According to r²SCAN ΔSCF on r²SCAN+rVV10 geometries, a surface Cu atom (bonded to H and O; 1.0 Å below the adsorbate-free surface's top heavy atom; one of 2 alike) beside reacted SiH4 (split into SiH3 (on Cu and O) and H (on Cu)) on bare (111) face of Cu2O (coverage = 0.81/nm2) (remark: its lab check passed, but had no case like this; another termination may be more stable; the surface is metastable, as it has a lower form; includes a rearrangement of the slab; other products may be lower; less sure for a transition metal in a compound) has a core-level Cu 2p3/2 binding-energy shift (relative to the substrate's own line) of 0.39 eV, an initial-state part of the Cu 2p3/2 shift (relative to the substrate's own line) of -0.09 eV and a final-state (screening) part of the Cu 2p3/2 shift (relative to the substrate's own line) of 0.48 eV.